Simulation summary

formula, space group, functional, result, measured
triclinic Ag1 F6 Mn1, "P-1, No. 2", PBE, cell volume per atom 14.1 Å³/atom, -
hexagonal Ca1 Cl2, "P-62m, No. 189", r²SCAN+rVV10, net magnetization 0.00 μ_B/atom, -
orthorhombic Eu1 Li1 O2, "Pnma, No. 62", PBEsol, f → unoccupied band transition energy within Hubbard-I 7.6 eV, -
tetragonal β-Bi2O3, -, r²SCAN+rVV10, mass density 9.25 g/cm³; formation energy with respect to competing phases 13 meV per atom; cohesive energy 4.06 eV per atom, "density = 9.17 g/cm³ (β, metastable phase); Bi2O3 (P21/c): cohesive energy = 1735.6 kJ/mol (298 K, standard enthalpy of atomisation)"
triclinic Ni1 S3, "P1, No. 1", PBE, ΔE_f -0.19 eV per atom, -
Rb2LiCl3, Cmcm, r²SCAN+rVV10, ΔE_f -2.23 eV per atom, -
Sr3CrO5, Pmmn, r²SCAN+U, mass density 5.24 g/cm³; formation energy with respect to competing phases 15 meV per atom; electronic DOS g(E_F) 0.15 per eV per atom, -
trigonal Au2 Cs2 Sb1, "P-3m1, No. 164", HSE06, computed min. direct gap 2.05 eV, -
monoclinic Cd4 Co2 Ni3 Se9, "C2, No. 5", r2SCAN, "max. atomic moment 2.25 μ_B; net magnetization 0.00 T; lowest energy among non-FM spin configurations, referenced to FM -125 meV per magnetic atom", -
Lu2Hf2O7, P1, HSE06, computed band gap E_g 5.54 eV, -
K2NiAs2, Cmcm, r2SCAN, ΔE_f -0.52 eV per atom, -
CsMnHfAsS2, Cmcm, r²SCAN+rVV10, "lowest energy among non-FM spin configurations, referenced to FM -184 meV per magnetic atom", -